Calculated properties

1. BN [F-43m], recoiling B atom, bonded to 4 N, 184-atom cell at 0 K, kicked about 3° off [110], 38° from pointing at a bonded neighbour, on a line that passes 0.1 Å from the B atom 2.5 Å ahead: r2SCAN molecular dynamics (remark: not checked against measurements; the damage lies in a narrow window, as a stronger kick left none) threshold displacement energy (for any lasting damage) 26.0 eV, threshold displacement energy (for a Frenkel pair, not necessarily of the struck atom) 26.0 eV
2. SiO<sub>2</sub>, Si knock-on, low-quartz structure, supercell of 180 atoms at 0 K, struck atom bound to 4 O and launched along [-0.41 0.18 0.24 -1], 51° from the vector to one of them, O at forward distance 1.1 Å and lateral offset 1.2 Å: r2SCAN molecular dynamics (remark: this method missed its lab check in oxides; may depend on what counts as a vacant site) threshold displacement energy (for a Frenkel pair, not necessarily of the struck atom) 37.4 eV